Q: What does PET-OMat-S (machine-learned potential) give for neutral V_Sc in CaScIn6 (P4/mmm) (32-atom cell, μ_i = μ_i(pure element))?
A: The defect formation energy is 1.3 eV.

Task: estimate the HSE result for neutral S_i in CdHg4SSe4 (Imm2) (30-atom cell, μ_i = μ_i(pure element)) (remark: doubtful: it includes the strain energy of another functional's geometry).
Answer: defect formation energy 1.4 eV